With rev-vdW-DF2 on r²SCAN+rVV10 geometries, we obtain for the reaction Hf-O + H2O → Hf-OH + H-O of one molecule with one Hf-O bond in amorphous La2Hf2O7 (at one 2.03 Å bond picked for a low transition state, with the attacked Hf bonded to 6 O, and the leaving O to 1 Hf and 3 La at angles of 87°, 95° and 96° to the bond) (remark: the same calculation in r2SCAN+rVV10 missed its lab check on reaction energies; a learned potential made the glass; other bonds change too; the search is unsure in glasses with a metal; the molecule falls apart with no barrier; the attacked bond doesn't fully break; the energy may include a settling of the glass) an E(product) − E(empty glass) − E(free molecule) of -0.39 eV. Calculations on the step Al(CH₃)₂Cl* + CuCl* → Al(CH₃)₂Cl₂* + Cu* on θ-CuAl₂(101) terminated by Al/Cu with r²SCAN+rVV10//rev-vdW-DF2 (remark: this method puts whole depositions too far uphill) yield a reaction energy relative to isolated adsorbed species, without coadsorbate interactions of 0.34 eV. Calculations on the reaction Cl(g) + H* → HCl(g) (abstraction by a radical) at a surface C atom on H-covered diamond(110) (1.07 nm² cell) with rev-vdW-DF2//r²SCAN+rVV10 (remark: not checked against measurements) yield an energy of reaction between isolated reactants and isolated products of -0.37 eV. With r²SCAN+rVV10//rev-vdW-DF2, we obtain for SiH₂Cl₂(ads) → SiH₂Cl(ads) + Cl(ads) on Si-terminated NiSi₂(111) at an Cl precoverage of 8.7 nm⁻² (A = 1.15 nm²) (remark: not checked against measurements; the surface itself rearranges; the layer rearranges into a higher form than its reference, and a lower one may exist) a reaction energy relative to isolated adsorbed species, without coadsorbate interactions of 1.83 eV. With rev-vdW-DF2 on r²SCAN+rVV10 geometries, we obtain for the reaction B-N + CH3OH → B-OCH3 + H-N of one molecule with one B-N bond in amorphous Si₂₈B₂₄N₅₄C₈H₁₀ cell representing SiBCN with 8 at.% H (lowest of all such bonds tested) (remark: the same calculation in r2SCAN+rVV10 missed its lab check on reaction energies; the glass is a bond-switching model; this glass's gap and easiest reactions may be those of defects; the attacked bond doesn't fully break) an E(product) − E(empty glass) − E(free molecule) of -2.42 eV. With RPBE//rev-vdW-DF2, we obtain for the reaction Hf(cyclo[CCHCHCHCH])Cp(NH)* → Hf(cyclo[CCHCHCHCH])(NH)* + (Cp)* on Hf/N-terminated HfN(100) (remark: this method puts whole depositions too far uphill) a reaction energy relative to isolated adsorbed species, without coadsorbate interactions of 0.49 eV. Calculations on the reaction Al-O + H2 → Al-H + H-O of one molecule with one Al-O bond in amorphous Al2SiO5 (at one 1.87 Å bond picked as typical, with the attacked Al bonded to 5 O, and the leaving O to 4 Al at angles of 84°, 123° and 138° to the bond) with PBE0-D3(BJ) on r²SCAN+rVV10 geometries (remark: the same calculation in r2SCAN+rVV10 missed its lab check on reaction energies; a learned potential made the glass; other bonds change too; the search is unsure in glasses with a metal) yield an E(product) − E(empty glass) − E(free molecule) of 2.12 eV. With r²SCAN+rVV10, we obtain for the ligand transfer F* + TiCl4 → Cl* + TiFCl3, which hands Cl to a top Ga atom (originally bonded to 3 N and 3 F) on GaN(0001), with three F for every four top Ga atoms (1.40 nm² cell) (remark: not checked against measurements; other bonds change too; the polar slab has an unscreened field) a reaction energy from the most strongly bound state found to the separated products of 2.77 eV.